Calculated properties

Task: estimate the PET-OMat-S (machine-learned potential) result for monoclinic Co2Cu2Ni (C2/m, No. 12).
Answer: polycrystalline shear modulus in the Voigt-Reuss-Hill approximation 71.12 GPa, Hill Young's modulus EH 187.6 GPa, ω_max(Γ) of the simulation cell 265.6 cm⁻¹, formation energy referenced to the I4/m phases of Co4Ni and Cu4Ni 98.45 meV per atom, ν_VRH 0.319 and longitudinal acoustic velocity (polycrystalline average) 5.449 km s⁻¹